Calculated properties

## gas-phase reaction Fe(hfac)3 → Fe(hfac)2 + hfac, hfac: hexafluoroacetylacetonato
ωB97M-V//PBE0-D3(BJ) results
remark: not checked against measurements; a ground state's spin is unsure
bond dissociation enthalpy at 298 K: 216.1 kJ/mol
Gibbs energy of reaction at 298 K and 1 bar: 153 kJ/mol
Gibbs energy of reaction at 500 K and 1 bar: 108 kJ/mol
Gibbs energy of reaction at 700 K and 1 bar: 62 kJ/mol

## clean (110) facet of W, reaction [C2H3O2]* + Zr(NMe2)4 → NMe2* + [C2H3O2]Zr(NMe2)3* (Zr(NMe2)4 = tetrakis(dimethylamido)zirconium) at a full inhibitor layer of acetic acid (bound by AcOH → C2H3O2* + ½ H2; 7.4 per nm²), less one molecule per cell,, 1.48 nm² slab cell, gas phase at 10 Pa
transition-state theory on r²SCAN+rVV10 results
remark: not checked against measurements; from a constrained structure, not a true saddle; with estimated vibrations
log10 of the prefactor of the reaction from the adsorbed state in s⁻¹ (250 °C): 8.0
log10 of the rate constant of the reaction from the adsorbed state in s⁻¹ (250 °C): -37.6

## IrSi (iridium monosilicide) in Pnma, isolated [100] nanowire with a diameter of 0.62 nm, made, modeled as a periodic Ir₆Si₆ cell of 12 atoms
RPBE on rescaled r²SCAN geometries results
remark: this method missed its lab check on elements' work functions
work function: 4.76 eV

## Al₂O₃/Al₀.₂₅Ga₀.₇₅N(0001) stack, O atom (bonded to 3 Al at 1.78 to 2.00 Å; 6.4 Å from the defect's centre; 5.0 Å into the amorphous Al2O3 from the interface at the Ga face (0001) of Al0.25Ga0.75N) at an O vacancy (charge +1; spin moment 1 μB; 3.2 Å into the amorphous Al2O3 from the interface at the N face (000-1) of Al0.25Ga0.75N) in a stack
PBEsol ΔSCF on HSE06 geometries results
remark: atoms' shifts narrowly missed their lab check; one small model of the interface; the glass has partly ordered
initial-state part of the O 1s shift (relative to the same atom without the defect): 0.22 eV
final-state (screening) part of the O 1s shift (relative to the same atom without the defect): -0.02 eV

## the reaction CHC* → C2* + H* on Ni/Si-terminated NiSi(010) (axes b < a < c)
RPBE//rev-vdW-DF2 results
remark: the surface itself rearranges
activation barrier from the adsorbed reactant: 1.10 eV

## vanadium on Mo's site beside O on S's site in free-standing monolayer 2H-MoS2
DFT-HSE06 results
remark: such sites, shapes and spins missed their lab check
distance from the O atom to its nearest neighbour, V (charge -1): 1.97 Å
Bader charge of the O atom (charge -1): -1.10 e

## polar orthorhombic (Pca21) ZrO2 with Mg on 6.25% of the cation sites and compensating vacancies on 3.12% of the O sites, (111) film at 0% biaxial strain, one quasi-random Zr30Mg2O62 cell, single domain, axis 1 the long one and 3 along the polarization as counted from fluorite
DFT-PBEsol results
remark: not checked against measurements
piezoelectric constant d33,f of a clamped film (along its normal): 1.69 pm/V

## Ga₂O₃ in the amorphous phase, Ga atom (bonded to 5 O; 2.18 Å from the defect) at an O vacancy holding two H (charge +2; as one H on metal and a hydroxyl; the missing O was bonded to 3 Ga; nearest metals Ga at 1.8 Å, Ga at 1.9 Å, Ga at 2.2 Å, Ga at 2.8 Å and Ga at 2.9 Å)
HSE06 on r²SCAN geometries results
remark: such values missed their lab check; a learned potential made the glass; the sign means little, as η is near 1
quadrupole coupling C_Q of ⁷¹Ga: -10.4 MHz

## N-for-O substitution in amorphous Ga-Zn oxide with 1 Ga to every 2 Zn, on a threefold O site with Ga (1.83, 1.85 Å) and Zn (1.99 Å) neighbors in the defect-free host, Fermi energy at the conduction band edge, with respect to ½N₂ and ½O₂
DFT-HSE06 results
remark: a learned potential made the glass; not checked against measurements, and a related check on crystals missed; one site in one model
formation energy (charge +1): 6.32 eV
formation energy (charge -1): 3.25 eV

## clean Au(111) single-crystal surface, ordered monolayer of the phosphonic acid C4H11O3P (R-PO(OH)2 → RPO3H* + ½ H2, R = butyl), coverage 3.43 molecules nm⁻², 1 per surface cell
r²SCAN+rVV10 on rev-vdW-DF2 geometries results
remark: not checked against measurements; without the herringbone reconstruction
reaction energy per molecule (from the uncoated surface and the gas, negative if favourable): -0.81 eV
work function of the uncoated surface: 5.26 eV

## HCl adsorbed on bare α-Al2O3(0001), coverage 0.73 per nm², reacted: split into Cl (on Al) and H (on O), 1 Cl-H bond opened
r²SCAN+rVV10 results
nonlocal dispersion term of the adsorption energy: -0.11 eV

## reaction Si3H8* → SiH3SiH2* + SiH3* on Si-terminated tetragonal MoSi2(112) precovered with 16.9 Si per nm², supercell area of 1.24 nm²
optB88-vdW//rev-vdW-DF2 results
remark: not checked against measurements; the surface itself rearranges; the layer rearranges into a lower form than its reference; the layer has a lower arrangement that the search missed
reaction energy (each species adsorbed separately): -1.36 eV